According to HSE06, a Ga_Si center in Si (lowest-energy configuration for each charge state) has an isotropic principal value of the elastic dipole (positive if it expands the crystal) (charge -1, Fermi level at the valence band top) of 2.0 eV.
At the rev-vdW-DF2 level, the reaction Ru(EtCp)(dmpd)* → Ru(cyclo[C(CHCH3)CHCHCHCH])(dmpd)* + H* on Ru(0001) (dmpd: 2,4-dimethylpentadienyl) (remark: this method missed its lab check) shows an energy of the transition state relative to the gas-phase reactant of -1.19 eV.